Simulation summary

initially bare α-Al2O3(1-102), after replacing 6.6 O per nm² by S, surface area of 1.22 nm² per cell by HSE06//r2SCAN+rVV10 (remark: a rebuilt layer, which a real surface needn't reach) -> highest occupied level of the slab's upper half (relative to vacuum) -7.02 eV, lowest unoccupied level of the slab's upper half (relative to vacuum) -2.99 eV
HF/GeO₂(110) (rutile, 3.7 molecules nm⁻² adsorbed on the clean surface), surface area of 1.07 nm² per cell by HSE06//r2SCAN+rVV10 (remark: sensitive to the slab's thickness) -> highest occupied level of the slab's upper half (relative to vacuum) -9.05 eV, lowest unoccupied level of the slab's upper half (relative to vacuum) -4.62 eV
Si(100) slab with N surface coverage of 6.8 atoms per square nanometre, built from the bare p(2×2) surface with buckled dimers, surface area of 1.18 nm² per cell by HSE06//r2SCAN+rVV10 (remark: a rebuilt layer, which a real surface needn't reach; r2SCAN+rVV10 missed its lab check on level shifts) -> highest occupied level of the slab's upper half (relative to vacuum) -5.26 eV, lowest unoccupied level of the slab's upper half (relative to vacuum) -4.59 eV
fluorinated cubic bixbyite Y₂O₃(111) (initial bridging F density 3.1 nm⁻²) at an adsorbed HF coverage of 1.0 nm⁻², surface area of 1.94 nm² per cell by r2SCAN+rVV10 -> highest occupied level of the slab's upper half (relative to vacuum) -5.89 eV, lowest unoccupied level of the slab's upper half (relative to vacuum) -1.54 eV
partially F-exchanged GaN(101̄0) (6.1 NH₂ per nm² replaced by F), originally with one NH₂ on each top Ga and one H on each top N, surface area of 0.99 nm² per cell by r2SCAN+rVV10 -> highest occupied level of the slab's upper half (relative to vacuum) -8.06 eV, lowest unoccupied level of the slab's upper half (relative to vacuum) -5.12 eV
hydroxylated, reconstructed SrO-terminated (001) surface of tetragonal SrTiO₃, with OH bridging two Sr and lattice OH, after adsorbing 3.3 HF per nm², surface area of 1.21 nm² per cell by r2SCAN+rVV10 -> highest occupied level of the slab's upper half (relative to vacuum) -5.46 eV, lowest unoccupied level of the slab's upper half (relative to vacuum) -2.87 eV
AlN(101̄0) surface carrying 8.6 adsorbed chlorine atoms per nm², with no adsorbates beforehand, surface area of 0.93 nm² per cell by r2SCAN+rVV10 (remark: a rebuilt layer, which a real surface needn't reach) -> highest occupied level of the slab's upper half (relative to vacuum) -7.65 eV, lowest unoccupied level of the slab's upper half (relative to vacuum) -3.38 eV
Ge(100) slab with Cl surface coverage of 7.8 atoms per square nanometre, built from the bare p(2×2) surface with buckled dimers, surface area of 1.28 nm² per cell by r2SCAN+rVV10 (remark: a rebuilt layer, which a real surface needn't reach; this method missed its lab check on level shifts) -> highest occupied level of the slab's upper half (relative to vacuum) -6.43 eV, lowest unoccupied level of the slab's upper half (relative to vacuum) -5.51 eV
rearranged form of fluorinated β-Ga2O3(010), with terminal F and bridging F, surface area of 1.37 nm² per cell by r2SCAN+rVV10 -> highest occupied level of the slab's upper half (relative to vacuum) -9.01 eV, lowest unoccupied level of the slab's upper half (relative to vacuum) -5.66 eV
diamond(100)-(2×1), with one H on each dimer atom, after replacing 1.0 H per nm² by Br, surface area of 1.01 nm² per cell by r2SCAN+rVV10 (remark: this method missed its lab check on level shifts) -> highest occupied level of the slab's upper half (relative to vacuum) -4.86 eV, lowest unoccupied level of the slab's upper half (relative to vacuum) -1.06 eV
OH-terminated amorphous Ta₂O₅ (restructured, HCl uptake of 4.7 molecules nm⁻²), surface area of 1.27 nm² per cell by r2SCAN+rVV10 (remark: a rebuilt layer, which a real surface needn't reach; one patch of a glass that a learned potential made; the starting surface has a lower form) -> highest occupied level of the slab's upper half (relative to vacuum) -7.61 eV, lowest unoccupied level of the slab's upper half (relative to vacuum) -4.69 eV
GaAs(110) surface carrying 3.0 adsorbed fluorine atoms per nm², with no adsorbates beforehand, surface area of 1.35 nm² per cell by HSE06//r2SCAN+rVV10 (remark: a rebuilt layer, which a real surface needn't reach; r2SCAN+rVV10 missed its lab check on level shifts) -> highest occupied level of the slab's upper half (relative to vacuum) -6.32 eV, lowest unoccupied level of the slab's upper half (relative to vacuum) -4.53 eV